First-principles data

trigonal Fr₃SeTe (No. 143), Cl_Se, 1-in-6 replacement
functional: DFT (PBEsol)
remark: doubtful
total spin moment m_s of the cell: 0.198 μ_B
largest local spin magnetic moment μ_spin: 0.039 μ_B

cubic BaCaFeO₆Sr (No. 216), Mg_Ca, 1-in-4 replacement
functional: HISS
total spin moment m_s of the cell: 16 μ_B
largest local spin magnetic moment μ_spin: 2.782 μ_B

trigonal AlGa₂P₃ (No. 156), Ga_P[0] (site 1 of 6), 36-atom simulation cell
functional: DFT (PBEsol)
total spin moment m_s of the cell: 0.004 μ_B
largest local spin magnetic moment μ_spin: 0.001 μ_B

orthorhombic InN₄ScY₂ (No. 25), Ti_In, 1-in-4 replacement
functional: r2SCAN+D3(BJ)-ATM
remark: doubtful
total spin moment m_s of the cell: 0.333 μ_B
largest local spin magnetic moment μ_spin: 0.109 μ_B

tetragonal KMg₂NaP₂ (No. 99), V_P[0] (site 2 of 2), 24-atom simulation cell
functional: DFT-LDA
remark: doubtful
total spin moment m_s of the cell: 0.000 μ_B
largest local spin magnetic moment μ_spin: 0.000 μ_B

monoclinic BaBr₂H₂O₇ (No. 15), V_Br[0], 24-atom simulation cell
functional: MVS
total spin moment m_s of the cell: 1.003 μ_B
largest local spin magnetic moment μ_spin: 0.378 μ_B

rhombohedral Al₃As₃InP (No. 160), Ti_In, 1-in-4 replacement
functional: DFT (PBEsol)
total spin moment m_s of the cell: 1 μ_B
largest local spin magnetic moment μ_spin: 0.678 μ_B

trigonal HfS₃Se₃Sn₂ (No. 156), Sb_S (site 2 of 3), 1-in-12 replacement
functional: r2SCAN+rVV10
remark: doubtful: the moment doesn't fit the electron count, so bands are partly filled on this k-mesh
total spin moment m_s of the cell: 0.778 μ_B
largest local spin magnetic moment μ_spin: 0.160 μ_B

tetragonal AgIn₂MnTe₄ (No. 121), Re_Mn, 1-in-4 replacement
functional: HSE12s
total spin moment m_s of the cell: 15.07 μ_B
largest local spin magnetic moment μ_spin: 4.684 μ_B

Ni3Se4O10Cl2 (C2/m), Sb substituting for Se, 1 in 8
functional: DFT (PBEsol)
remark: not the ground state
total spin moment m_s of the cell: 11 μ_B
largest local spin magnetic moment μ_spin: 1.511 μ_B

rhombohedral I₆InSr₂Tl (No. 146), V_I[0] (site 1 of 2), 30-atom simulation cell
functional: DFT (PBEsol)
total spin moment m_s of the cell: 1 μ_B
largest local spin magnetic moment μ_spin: 0.083 μ_B

rhombohedral BiCl₆InK₂ (No. 146), V_K[0] (site 2 of 2), 30-atom simulation cell
functional: WC
remark: doubtful: the moment doesn't fit the electron count, so bands are partly filled on this k-mesh
total spin moment m_s of the cell: 0.556 μ_B
largest local spin magnetic moment μ_spin: 0.190 μ_B

tetragonal Al₂Co₂Ti (No. 139), Hᵢ[0], 25-atom simulation cell
functional: DFT (PBEsol)
remark: doubtful
total spin moment m_s of the cell: 12.94 μ_B

ZnS (Cm), Re substituting for Zn (site 3 of 5), 1 in 15
functional: DFT (PBEsol)
remark: doubtful: the moment doesn't fit the electron count, so bands are partly filled on this k-mesh
total spin moment m_s of the cell: 0.875 μ_B
largest local spin magnetic moment μ_spin: 0.322 μ_B

trigonal F₆HgRbSc (No. 149), O_F, 5.56% O substitution
functional: DFT (PBEsol)
total spin moment m_s of the cell: 1 μ_B
largest local spin magnetic moment μ_spin: 0.738 μ_B

orthorhombic CaN₆ (No. 70), Se_N (2-fold site), 1-in-36 replacement
functional: DFT (PBEsol)
total spin moment m_s of the cell: 1 μ_B
largest local spin magnetic moment μ_spin: 0.283 μ_B